Calculated properties

Within harmonic transition-state theory on optB88-vdW//rev-vdW-DF2, *CH₃CCH → *CH₃CC + *H over Mo(111) (remark: the same calculation in rev-vdW-DF2 missed its lab check on barriers) is found to have a log10 k_fwd (s⁻¹) at 200 °C of 8.3, a log10 k_fwd (s⁻¹) at 300 °C of 9.2, a log10 k_fwd (s⁻¹) at 400 °C of 9.8, a base-10 logarithm of the per-site reverse rate constant in s⁻¹ at 300 °C and unit coverages of 5.0 and a log10 of the fraction of gas-phase collisions with the surface that lead to reaction at 300 °C of 0.0.